Simulation summary

Crystal & Symmetry & System & Functional & E$_{surf}$ [J/m^2] \\
\hline
W$_{5}$B$_{2}$ & Cmmm & (111)-oriented surface & r2SCAN & 3.0 \\
Li3TcO5 & C2/m & (001) surface & r²SCAN+rVV10 & 0.2 \\
NbMo2Re & Immm & (011) surface & r²SCAN+rVV10 & 3.7 \\
Ba$_{2}$InSbSe$_{5}$ & Cmc2$_{1}$ & (010)-oriented surface & r²SCAN+rVV10 & 0.6 \\